Q: What does DFT-PBE give for B substituting for Si (4-fold site) in Si2CGe (P3m1) (1 in 18) (remark: doubtful: it includes the strain energy of another functional's geometry)?
A: The energy of substitution is -0.9 eV.

Task: estimate the DFT-HSE06 result for CsScMo2O8 (P-3m1).
Answer: calculated E_gap 5.1 eV

Q: What does DFT-HSE06 give for a freestanding sheet of BiSbSTe2 (R3m) (1L nanosheet) (remark: doubtful: the step to a band edge, which was taken from another method's bands, may not hold here)?
A: The calculated direct band gap is 1.756 eV.

Task: estimate the PBE+D4 result for the (11-20) BAlAsBi surface (R3m) (5.9-Å-thick slab).
Answer: valence band maximum below the vacuum level 4.4 eV